DFT results

formula  symmetry  method  ΔH_f [eV per atom]
CdPdMg4Ca  Cmcm  r2SCAN  -0.31
ordered ZnSe0.75S0.25  P-43m  r2SCAN+rVV10  -0.86
ZnB4P4  R3m  r2SCAN  -0.25
Sn2CaBaTe2O12  P312  r2SCAN  -1.97
InAu3Ba3O6  R-3m  r2SCAN  -1.70
AgAs2  C2/m  HSE06  0.12
Cs3Bi2V3O12  R3c  r2SCAN  -2.22
MgZnGe2As4  P2221  r2SCAN+rVV10  -0.27